First-principles data

HfSnSi<sub>2</sub>O<sub>8</sub> (Cmmm, No. 65)
functional: r²SCAN
K<sub>0</sub>: 262 GPa

ordered In<sub>0.75</sub>Al<sub>0.25</sub>Sb<sub>0.75</sub>As<sub>0.25</sub> (R3m, No. 160)
functional: PET-MAD-S 1.6 (machine-learned potential)
K<sub>0</sub>: 48 GPa

Hf<sub>2</sub>SiN<sub>4</sub> (Imma, No. 74)
functional: MACE-MPA-0 (machine-learned potential)
K<sub>0</sub>: 207 GPa

LaAs (P6<sub>3</sub>/mmc, No. 194), started as NiAs type
functional: GGA-PBEsol
K<sub>0</sub>: 66 GPa
experimental value: LaAs (Fm-3m): bulk modulus 92 GPa

TaAs (Fm-3m, No. 225)
functional: GGA-PBEsol
K<sub>0</sub>: 170 GPa

ordered Cd<sub>0.5</sub>Zn<sub>0.5</sub>O (P3m1, No. 156)
functional: SevenNet-0 (machine-learned potential)
K<sub>0</sub>: 107 GPa

TiHfCN (P4/mmm)
functional: optB88-vdW
K<sub>0</sub>: 260 GPa

Cu<sub>6</sub>NbTi (Pmm2, No. 25)
functional: PET-OMAD-S (machine-learned potential)
K<sub>0</sub>: 155 GPa

Sn (P6<sub>3</sub>/mmc, No. 194)
functional: GFN1-xTB (tight binding)
K<sub>0</sub>: 58 GPa
experimental value: Sn (β-Sn (white), I41/amd): bulk modulus 56.6 GPa (295 K)

HfGeN2 (P4/mmm)
functional: PET-MAD-S 1.6 (machine-learned potential)
K<sub>0</sub>: 216 GPa

Ba3Sn2O7 (I4/mmm)
functional: rigid-ion Morse (force field)
K<sub>0</sub>: 117 GPa

ordered Sn<sub>0.5</sub>Ge<sub>0.5</sub>Se<sub>0.5</sub>Te<sub>0.5</sub> (Pmm2, No. 25)
functional: LDA
K<sub>0</sub>: 45 GPa

AgLiClBr (P4/mmm, No. 123)
functional: PBE+D3
K<sub>0</sub>: 38 GPa

Tl2BrCl (P4/mmm)
functional: GGA-PBEsol
K<sub>0</sub>: 28 GPa

Al<sub>4</sub>NPAs<sub>2</sub> (R3m, No. 160)
functional: PET-OMat-S (machine-learned potential)
K<sub>0</sub>: 82 GPa

ZnSiN<sub>2</sub> (P3m1, No. 156)
functional: PET-MAD-S 1.6 (machine-learned potential)
K<sub>0</sub>: 184 GPa